{"compound": "tetragonal SrBiSe2F", "space_group": "P4/nmm, tetragonal", "method": "HSE06+D3", "volume [Å³/atom]": 24.0}